First-principles data

B$_{2}$NP [P3m1] was studied in PET-OMat-S (machine-learned potential), where its lowest Γ-point phonon frequency excluding acoustic modes (imaginary reported as negative) equals 269.0 cm^-1.
Cs4SnO4 [C2/c] was studied in PBE, where its lowest Γ-point phonon frequency excluding acoustic modes (imaginary reported as negative) equals 28.50 cm^-1.
WSeTe [P-3m1] (-1% biaxial strain in the (0001) plane) was studied in r2SCAN+D3(BJ), where its lowest Γ-point phonon frequency excluding acoustic modes (imaginary reported as negative) equals 22.43 cm^-1.
Al$_{2}$PAs [P$\bar{4}$m2] was studied in PBE, where its lowest Γ-point phonon frequency excluding acoustic modes (imaginary reported as negative) equals 120.9 cm^-1, its mean electronic dielectric constant ε$_{∞}$ equals 8.798 and its static refractive index n(0) averaged over directions equals 2.966.
Within PBEsol, CrN [P$\bar{6}$m2] is found to have a lowest Γ-point phonon frequency excluding acoustic modes (imaginary reported as negative) of 597.2 cm^-1.
rock-salt HfN [Fm-3m] (-2.4% biaxial strain in the (001) plane) was studied in PBEsol, where its lowest Γ-point phonon frequency excluding acoustic modes (imaginary reported as negative) equals 483.6 cm^-1.
Within PET-OMat-S (machine-learned potential), NiZnSn$_{2}$ [P$\bar{3}$m1] (external pressure of 5 GPa) is found to have a lowest Γ-point phonon frequency excluding acoustic modes (imaginary reported as negative) of 116.1 cm^-1.
cuprite (Cu$_{2}$O) was studied in PET-MAD-S 1.6 (machine-learned potential), where its lowest Γ-point phonon frequency excluding acoustic modes (imaginary reported as negative) equals 65.19 cm^-1.